The band of the Si-O stretch of OH bonded to Si (mixed with the bend of OH bonded to Si; motion of the slab's own bonds; the lower in wavenumber of 2 such; one mode per cell) at the reacting site before the step Zr-O-H* + Hf(NMe2)4 → Zr-O-Hf(NMe2)3* + HNMe2 (earlier: ZrCl4 binds at O-H and loses Cl as HCl, then H2O replaces the grafted group's Cl with OH, releasing HCl (three times)) on α-cristobalite SiO₂(101) surface with 4.9 single silanol groups per nm² (1.6 nm² per periodic cell) was studied in r²SCAN+rVV10 (remark: not checked against measurements), where its IR intensity per cell with the field normal to the surface equals 53 km/mol.